Computed values

When a Ca4 In2 O1(0 0 1) slab (I4_1/amd) (t_film = 13.7 Å) is calculated with r²SCAN, the WF is 3.20 eV.

When the (010) surface of Ti5WGe2Si2 (Cmmm) (4.4 Å film) is calculated with optB88-vdW, the WF is 3.87 eV.

We ran HSE on a slab model of the (110) surface of Ag1 Mg2 Y1 (around 7 Å in thickness) and found that its WF is 3.61 eV.

When a Cl6 Mn1 Rb1 V1(11-20) slab (P312) (t_film = 9.5 Å) is calculated with DFT-LDA (remark: doubtful: the cells may differ in a second way, such as a distortion that only some of them made, so their differences needn't come from the stated change), the WF is 5.36 eV.

When the (100) surface of Ta2MoSi2 (P4/mbm) (9.8 Å film) is calculated with r2SCAN+SOC, the WF is 4.50 eV.

We ran HSE12s on the (110) surface of RuCo2Ni2Al5 (P4mm) (8.2 Å film) (remark: doubtful) and found that its WF is 4.80 eV.

We ran GGA-PBEsol on the (100) surface of Fe2Co5Si (Pbam) (7.2 Å film) and found that its WF is 4.34 eV.

We ran DFT-LDA on the (001) surface of ZrPtGe (Pnma) (7.7 Å film) (remark: doubtful) and found that its WF is 4.25 eV.